Calculated properties

La2RuIrP2O2 (space group #115), iridium-193 Mössbauer spectra by r²SCAN -> quadrupole splitting ΔE_Q of Ir 2.20 mm/s, V_zz at the Ir nucleus 14.3 ×10²¹ V/m², asymmetry parameter of the electric field gradient at Ir 0.00
Y2Te (space group C2/m) by r2SCAN+rVV10 -> asymmetry parameter of the electric field gradient at Te 0.23
La2MgAlO6 (space group #148) by r²SCAN -> spin-wave stiffness coefficient 846 meV Å², exchange stiffness constant 2.9 pJ/m
MgAuZn3 (space group #11) by r²SCAN -> abs(C_Q) for Au 245 MHz, highest ν_NQR(Au) 124 MHz